crystal & system & method & remark & result \\
\hline
bare TiN(100) & Ti atom (bonded to 4 F, and to N of the surface) of intact adsorbed TiF4, coverage 0.86 per nm² & RPBE ΔSCF on r2SCAN+rVV10 geometries & its lab check passed, but had no case like this; its calibration, in a metal, may not carry over; less sure for a transition metal in a compound & core-level Ti 2p3/2 binding energy (from the Fermi level, calibrated to one measured line) 455.41 eV \\
o-Hf$_{0.5}$Zr$_{0.5}$O$_2$ layer with TiN(111) contacts on both sides and a surplus of 5.6 O atoms per nm² & Ti atom (bonded to 3 N at 2.08 to 2.09 Å and 2 O at 2.17 to 2.28 Å; 3.3 Å from the defect's centre; in the electrode's outer plane that the polarization points towards) at H on O's site (1.9 Å into the orthorhombic Hf0.5Zr0.5O2 from the electrode's outer plane that the polarization points towards) in a stack & r2SCAN ΔSCF & atoms' shifts narrowly missed their lab check; one small model of the interface; the oxide has a head-to-head domain wall & core-level Ti 2p3/2 binding energy (from the Fermi level, calibrated to one measured line) 454.72 eV; core-level Ti 2p binding-energy shift (relative to the mean line inside the electrode without the defect) -0.43 eV \\
clean (101)-oriented anatase-type TiO$_2$ surface & surface Ti atom (bonded to 5 O, and to C of the adsorbate; 0.8 Å below the adsorbate-free surface's top heavy atom) beside intact adsorbed CO, coverage 0.86 per nm² & r2SCAN ΔSCF on r2SCAN+rVV10 geometries & its calibration, in a metal, may not carry over; less sure for a transition metal in a compound & core-level Ti 2p3/2 binding energy (from the vacuum level of the adsorbate-free surface, calibrated to one measured line) 463.38 eV \\
m-phase ZrO$_2$(010) film between TiN(001) contacts with 5.5 added oxygen atoms per square nanometer & Ti atom (bonded to 3 O at 1.91 to 2.14 Å and 4 N at 2.07 to 2.58 Å; bonded to the added O; 0.4 Å outside the electrode's outer plane) at O on N's site (in the electrode's outer plane) in a stack & PBEsol ΔSCF on r2SCAN geometries & atoms' shifts narrowly missed their lab check; one small model of the interface & core-level Ti 2p3/2 binding energy (from the Fermi level, calibrated to one measured line) 456.81 eV; core-level Ti 2p binding-energy shift (relative to the mean line inside the electrode without the defect) 1.32 eV; initial-state part of the Ti 2p shift (relative to the mean line inside the electrode without the defect) 1.36 eV; final-state (screening) part of the Ti 2p shift (relative to the mean line inside the electrode without the defect) -0.04 eV \\
bare C54-TiSi2(001) & surface Ti atom (bonded to H and 7 Si, and to Si of the adsorbate; level with the adsorbate-free surface's top heavy atom) beside intact adsorbed SiH2(NHtBu)2, coverage 0.64 per nm² & RPBE ΔSCF on r2SCAN+rVV10 geometries & its lab check passed, but had no case like this; the thin slab distorts; the surface is metastable, as it has a lower form; its calibration, in a metal, may not carry over; at best metastable, as a reacted form is lower & core-level Ti 2p3/2 binding energy (from the Fermi level, calibrated to one measured line) 453.84 eV \\
uncovered (0001) face of titanium & surface Ti atom (bonded to 9 Ti, and to O and Ru of the adsorbate; 0.2 Å below the adsorbate-free surface's top heavy atom; one of 2 alike) beside reacted RuO4 (split into ORu (on Ti) and 3 × O (on Ti)), coverage 0.84 per nm² & PBEsol ΔSCF on r2SCAN+rVV10 geometries & its lab check passed, but had no case like this; other products may be lower & core-level Ti 2p3/2 binding energy (from the Fermi level, calibrated to one measured line) 453.66 eV; core-level Ti 2p3/2 binding-energy shift (relative to the substrate's own line) -0.07 eV \\